Calculated properties

* Li3AgH4Se4 [P2]: LMBJ hole mass (harmonic mean over directions) 1.074 m_e